Calculated properties

1. CoNiSi2 (space group P4/mmm), (110) surface, 9.8 Å film: GGA-PBEsol average nearest-neighbor distance ⟨d_NN⟩ 2.338 Å, separation of the film's two opposite outermost atomic planes 7.988 Å, shortest interatomic distance 2.253 Å
2. δ-AuSn (space group P63/mmc), (10-10) surface, 3.8 Å film: GGA-PBE surface energy 0.43 J/m²
3. WP (tungsten phosphide) (space group I4_1md), (110) surface plane, slab thickness = 3.4 Å: GGA-PBEsol DOS within ~0.2 eV of E_F 1.056 states/eV per atom
4. Si3GeC2(010) surface (space group Cc), slab thickness = 15.2 Å: HSE electron affinity 4.86 eV
5. Ge3Bi3Sb2AsSe12, free-standing 2D crystal: GGA-PBE theoretical electronic band gap 0.00 eV
6. Sc3AlN4 (space group C2/m), (010) surface, 6.2 Å film: r²SCAN (remark: doubtful: the cells may differ in a second way, such as a distortion that only some of them made, so their differences needn't come from the stated change) theoretical electronic band gap 1.42 eV
7. RuZrTiN3 (space group P3m1), S substituting for N (next to 3 Ru and 3 Ti), 8.33% S: GGA-PBE DOS within ~0.4 eV of E_F 0.329 states/eV per atom
8. Li3Mg3Ag2 (space group Amm2): GGA-PBEsol DOS within ~0.4 eV of E_F 0.348 states/eV per atom
9. Ga2BAs3(11-20) surface (space group P3m1), slab thickness = 3.9 Å: GGA-PBE electron affinity 3.77 eV
10. CdSnPBi(11-20) surface (space group R3m), slab thickness = 8.9 Å: GGA-PBE surface energy 0.39 J/m²
11. AgCl (space group R-3m), Cd substituting for Ag, under -3% of biaxial strain in the (111) plane, 1 in 16: GGA-PBEsol theoretical largest eigenvalue gap in the neighborhood of the Fermi level 0.722 eV, theoretical energy of the lowest unoccupied state relative to the highest occupied state 0.000 eV [experiment: undoped AgCl (Fm-3m): band gap = 3.25 eV (indirect)]
12. Au5CuSn6 (space group C2/m), (100) surface, 19.8 Å film: GGA-PBEsol average nearest-neighbor distance ⟨d_NN⟩ 2.732 Å, separation of the film's two opposite outermost atomic planes 18.21 Å, shortest interatomic distance 2.600 Å